Computed values

crystal	case	functional	remark	ETS relative to neutral site + NH3(g) [eV]
ordinary Si-Si bond near the interface between SiO2 and Si(001) (model 2)	1.9 Å into the Si from interface 1, total charge 0, reaction: Si-Si + NH3 → Si-NH2 + H-Si	HSE06 hybrid DFT	one path at one site in one model; an end point may not be fully relaxed; more than one step, with one saddle converged; not checked against measurements	2.18